Simulation summary

crystal & symmetry & method & result \\
\hline
RhLaSe3 & Pnma & r2SCAN meta-GGA & occupied Se 4p band center relative to the valence band maximum -3.42 eV \\
Ho21Cs6Te34Cl & C2/m & r2SCAN+rVV10 & occupied Te 5p band center relative to the valence band maximum -2.05 eV; electron occupation of the 3p subshell per chlorine atom 5.8; occupied Cl 3p band center relative to the valence band maximum -2.83 eV \\
BiKGe2Cl8 & P-1 & r2SCAN+rVV10 & occupied Ge 4s band center relative to the valence band maximum -5.44 eV; electron occupation of the 4p subshell per germanium atom 1.6; electron occupation of the 3p subshell per chlorine atom 5.4; occupied Cl 3p band center relative to the valence band maximum -2.30 eV \\
PuZnKSe3 & Cmcm & r2SCAN+rVV10 & occupied Pu 5f band center relative to the valence band maximum -0.72 eV; electron occupation of the 4p subshell per selenium atom 4.8; occupied Se 4p band center relative to the valence band maximum -2.74 eV \\
cubic double perovskite CuBiCs2Br6 & - & r2SCAN+rVV10 & occupied Cu 3d band center relative to the valence band maximum -1.25 eV; electron occupation of the 4p subshell per bromine atom 5.5; occupied Br 4p band center relative to the valence band maximum -3.08 eV \\
Tl2AgGeBr5 & Cmc21 & r2SCAN+rVV10 & occupied Ge 4s band center relative to the valence band maximum -6.42 eV; electron occupation of the 4p subshell per germanium atom 1.6; electron occupation of the 4p subshell per bromine atom 5.3; occupied Br 4p band center relative to the valence band maximum -2.31 eV \\
VMgTlBr6 & C2 & r2SCAN+U+rVV10 & occupied Br 4p band center relative to the valence band maximum -2.01 eV \\
CdTmCsTe3 & Cmcm & r2SCAN+rVV10 & occupied Te 5s band center relative to the valence band maximum -10.56 eV; electron occupation of the 5p subshell per tellurium atom 4.9; occupied Te 5p band center relative to the valence band maximum -1.90 eV \\